HSE predicts that the (001) surface of Nb2Cu (space group P4/nmm) (9.0 Å film) has a density of states within about 0.2 eV of the Fermi level of 0.772 states/eV per atom.
GGA-PBEsol predicts that a Cd dopant on a Mg site (CdMg) in Mg2Au9Ag (space group P4/mmm) (1 in 4) has a substitution energy of 1.10 eV.
HSE gives a neutral P vacancy (site 8 of 8) in InGa3Al4P8 (space group R3m) (48-atom cell, from the pure elements) (remark: doubtful: it includes the strain energy of another functional's geometry) a defect formation energy of 2.53 eV.
r²SCAN gives the CaAs2 (001) surface (space group Pnma) (15.5 Å film) a mean distance to the nearest neighbour of 2.678 Å, a distance between the film's outermost nuclei of 13.91 Å and a shortest distance between two atoms of 2.474 Å.
BLYP predicts that PtPdIn (space group C2/m) (remark: doubtful: it includes the strain energy of another functional's geometry) has an energy of formation of -0.30 eV per atom.
LDA gives a Ga dopant on a Sn site (GaSn) in hexagonal Ni3Sn (1 in 6) a density of states within about 0.4 eV of the Fermi level of 0.905 states/eV per atom.
In experiments on bulk SiTe (amorphous), the optical gap is 1.24 eV (mobility edge to mobility edge transition, pump-probe reflectivity). r2SCAN+D3(BJ) gives a sheet of SiTe (space group Cmc21) (3 layers) a theoretical band gap of 0.75 eV.
GGA-PBEsol predicts that the (110) surface of MoCoSi (space group F-43m) (5.8 Å film) has a surface energy of 2.27 J/m².
LDA predicts that the W3Mo2Ni (010) surface (space group Amm2) (9.7 Å film) has a work function of 3.92 eV.
LDA gives a neutral Cr vacancy (next to 8 V) in V3Cr5 (space group P4/mmm) (32-atom cell) a density of states within about 0.4 eV of the Fermi level of 0.805 states/eV per atom.
HSE predicts that Nb2Mn3Pt (space group R-3m) has a density of states within about 0.4 eV of the Fermi level of 0.618 states/eV per atom.
r²SCAN gives a Cl dopant on an O site (ClO) in Ba2IrZnO6 (space group Fm-3m) (1 in 18) (remark: not the ground state) a lattice constant a of 8.199 Å, a mean distance from the doped site to its 2 nearest neighbours of 2.356 Å and a change in volume per atom of 3.864 %.
HSE predicts that the (001) surface of Ba2LaO3 (space group Immm) (11.5 Å film) (remark: doubtful: it includes the strain energy of another functional's geometry) has a surface energy of 0.33 J/m².
r²SCAN gives a Pb dopant on a Mo site (PbMo) (next to 4 Nb and 4 Ta) in ordered Ta0.25Nb0.75Mo (space group Pmmm) (1 in 16) a lattice constant a of 3.229 Å, a lattice constant b of 4.587 Å, a lattice constant c of 9.142 Å, a mean distance from the doped site to its 8 nearest neighbours of 2.895 Å and a change in volume per atom of 1.538 %.
HLE17 gives a neutral interstitial Li atom (Li_{i}) in LuAlO3 (space group Imma) (40-atom cell) a theoretical widest gap near the Fermi level of 5.602 eV and a theoretical gap between filled and empty levels of 0.000 eV.
LDA predicts that a free-standing 2D crystal of BiTeCl (space group P6_3mc) (2 layers) has a mean electron mass of 0.19 electron masses.